{"formula": "InGaZnO4 quenched into the amorphous state at 270 K ps⁻¹", "case": "O atom (bonded to 3 In and 1 Zn at 2.06 to 2.30 Å) (the lower in coupling of 2 such), quenched sample no. 4, free of defects", "xc": "HSE06 on r2SCAN geometries", "remark": "such values missed their lab check; a learned potential made the glass; the sign means little, as η is near 1", "C_Q (e²qQ/h) of ¹⁷O [MHz]": 2.00}